Calculated properties

crystal; symmetry; system; functional; remark; result
tantalum phosphide (TaP); I41md, #109; freestanding 1.14 nm thick membrane with (001) surface orientation, made, 8 atomic layers, unlike faces with the top one Ta-terminated, with 9 N atoms/nm² adsorbed in an ordered layer on the top face; RPBE on rescaled r2SCAN geometries; -; DOS at EF per conductor atom 0.391 states/(eV atom)
amorphous Ru50Ti50; -; melt-quenched; r2SCAN on PBEsol geometries; a learned potential made the glass; DOS at the Fermi level 0.75 states/(eV atom)
Pt2Al3; P-3m1, #164; free-standing wire, 0.58 nm across and running along [2-1-10],, 7 atoms per repeat, as Al4Pt3; PBEsol on rescaled r2SCAN geometries; functionals differ widely on its moments; N(EF) 0.829 states/(eV atom)
hafnium mononitride (HfN); Fm-3m, #225; free-standing wire, 1.02 nm across and running along [100],, 32 atoms per repeat, as Hf16N16; RPBE on rescaled r2SCAN geometries; -; N(EF) 0.703 states/(eV atom)
palladium monosilicide (PdSi); Pnma, #62; freestanding 1.23 nm thick membrane with (001) surface orientation, made, 16 atomic layers, both faces Si-terminated and cut 0.73 Å above the next Pd layer; RPBE on rescaled r2SCAN geometries; -; N(EF) 0.581 states/(eV atom)
scandium trialuminide (Al3Sc); Pm-3m, #221; F atoms dispersed at random in the lattice interstices, 12.0 per 100 lattice sites; r2SCAN on PBEsol geometries; "the interstitials may not be on their most stable site; not fully relaxed"; N(EF) 0.34 states/(eV atom)
Ta2N; P-3m1; free-standing 2.94 nm thick (0001) film, 18 atomic layers, both faces Ta-terminated and cut 1.26 Å above the next N layer; PBEsol on rescaled r2SCAN geometries; -; N(EF) 0.473 states/(eV atom)
TiAl; P4/mmm; free-standing 1.01 nm diameter [100] nanowire, indices of the four-atom cell, 20 atoms per repeat, as Al10Ti10; r²SCAN; magnetic here, unlike the bulk, perhaps spuriously; N(EF) 0.553 states/(eV atom)
Ti; P63/mmc; free-standing 1.78 nm thick (10-11) film, 16 atomic layers, both faces Ti-terminated and cut 0.37 Å above the next layer; RPBE on rescaled r2SCAN geometries; functionals differ widely on its moments; N(EF) 0.964 states/(eV atom)
Ru2Si; Pnma; free-standing 0.87 nm diameter [100] nanowire, 24 atoms per repeat, as Ru16Si8; PBEsol + non-self-consistent spin-orbit coupling on rescaled r2SCAN geometries; partly reconstructed from the ideal cut; N(EF) 0.639 states/(eV atom)
Ni2Al3; P-3m1, #164; free-standing wire, 0.61 nm across and running along [10-10],, 15 atoms per repeat, as Al9Ni6; RPBE on rescaled r2SCAN geometries; -; N(EF) 0.272 states/(eV atom)
triniobium aluminide (Nb3Al); Pm-3n, #223; free-standing wire, 0.83 nm across and running along [100],, 16 atoms per repeat, as Al4Nb12; r²SCAN; "magnetic here, unlike the bulk, perhaps spuriously; another spin state competes; another spin state is nearly tied, and may conduct very differently"; N(EF) 0.290 states/(eV atom)
trimolybdenum silicide (Mo3Si); Pm-3n, #223; random distribution of F on the Mo sublattice, 6.2 per 100 lattice sites, or 8% of the Mo sites; r2SCAN on PBEsol geometries; many defects may have changed form on relaxing; N(EF) 0.48 states/(eV atom)
platinum silicide (PtSi); Pnma, #62; free-standing wire, 0.95 nm across and running along [001],, 28 atoms per repeat, as Pt14Si14; RPBE on rescaled r2SCAN geometries; partly reconstructed from the ideal cut; N(EF) 0.424 states/(eV atom)
amorphous Ru48Al12N40; -; melt-quenched; r2SCAN on PBEsol geometries; "some light atoms bonded to each other; not fully relaxed; a learned potential made the glass"; DOS at the Fermi level 0.54 states/(eV atom)
CuAl2; I4/mcm; randomly placed P atoms on Al sites, 2.9 per 100 lattice sites, or 4% of the Al sites; r2SCAN on PBEsol geometries; -; N(EF) 0.31 states/(eV atom)
amorphous Ru48Si12O40; -; melt-quenched; r2SCAN on PBEsol geometries; "its elements have begun to separate, so it may depend on the cell's size; not fully relaxed; a learned potential made the glass"; DOS at the Fermi level 0.52 states/(eV atom)
TaN; Fm-3m; free-standing 0.61 nm diameter [100] nanowire, 12 atoms per repeat, as Ta6N6; PBEsol on rescaled r2SCAN geometries; partly reconstructed from the ideal cut; N(EF) 0.417 states/(eV atom)
cobalt (Co); P63/mmc, #194; freestanding 1.19 nm thick membrane with (0001) surface orientation, made, 6 atomic layers, with 9.6 N atoms/nm² adsorbed in an ordered layer on the top face; RPBE on rescaled PBEsol geometries; -; DOS at EF per conductor atom 1.02 states/(eV atom)
tungsten carbide (WC); P-6m2, #187; free-standing wire, 0.97 nm across and running along [10-10],, 36 atoms per repeat, as W18C18; r²SCAN; "magnetic here, unlike the bulk, perhaps spuriously; functionals differ widely on its moments; another spin state competes"; N(EF) 0.286 states/(eV atom)
nickel (Ni); Fm-3m, #225; freestanding 0.49 nm thick membrane with (110) surface orientation, made, 4 atomic layers; r2SCAN on rescaled PBEsol geometries; -; N(EF) 0.972 states/(eV atom)
TiSi2; Fddd; randomly placed Ru atoms on Ti sites, 2.9 per 100 lattice sites, or 9% of the Ti sites; GGA-PBEsol; -; N(EF) 0.32 states/(eV atom)
ruthenium metal (Ru); P63/mmc, #194; random distribution of Rh on the Ru sublattice, 25.0 per 100 lattice sites; GGA-PBEsol; -; N(EF) 0.81 states/(eV atom)
titanium mononitride (TiN); Fm-3m, #225; random distribution of Ru on the Ti sublattice, 2.9 per 100 lattice sites, or 6% of the Ti sites; r2SCAN on PBEsol geometries; -; N(EF) 0.40 states/(eV atom)
OsAl; Pm-3m, #221; free-standing wire, 0.45 nm across and running along [111],, 6 atoms per repeat, as Al3Os3; r²SCAN; another spin state competes; N(EF) 0.642 states/(eV atom)
Ta; Im-3m; randomly placed interstitial F atoms, 6.0 per 100 lattice sites; r2SCAN on PBEsol geometries; -; N(EF) 0.96 states/(eV atom)
amorphous solid Ru50Mo50; -; melt-quenched; r2SCAN on PBEsol geometries; a learned potential made the glass; DOS at the Fermi level 0.85 states/(eV atom)
PtAl; P213, #198; freestanding 3.9 nm thick membrane with (100) surface orientation, made, 32 atomic layers, both faces Al/Pt-terminated and cut 0.92 Å above the next Al/Pt layer; r²SCAN; -; N(EF) 0.124 states/(eV atom)
Al3Ir; P63/mmc, #194; freestanding 1.93 nm thick membrane with (0001) surface orientation, made, 15 atomic layers, both faces Al-terminated and cut 1.32 Å above the next Al/Ir layer; r²SCAN; magnetic here, unlike the bulk, perhaps spuriously; N(EF) 0.212 states/(eV atom)
Cu2Al3; P-3m1, #164; free-standing wire, 1.09 nm across and running along [0001],, 32 atoms per repeat, as Al19Cu13; RPBE on rescaled r2SCAN geometries; -; N(EF) 0.408 states/(eV atom)
Cu3Al; Pmmn, #59; free-standing wire, 0.74 nm across and running along [001],, with the a axis shorter than b, 16 atoms per repeat, as Al4Cu12; PBEsol on rescaled r2SCAN geometries; -; N(EF) 0.370 states/(eV atom)
zirconium disilicide (ZrSi2); Cmcm, #63; freestanding 0.55 nm thick membrane with (001) surface orientation, made, 3 atomic layers; RPBE on rescaled r2SCAN geometries; -; N(EF) 0.499 states/(eV atom)